Simulation summary

[HSE06] Ge dangling bond (backed by two Ge and one O) with P in place of the Ge near the interface of Al2O3 on Ge(001), 0.8 Å beneath the top (001) surface of Ge in contact with Al2O3, interface 1 (remark: one site in one model; this method missed its lab check): isotropic P-31 HFC of the atom with the most spin, q = -1 = 76.4 MHz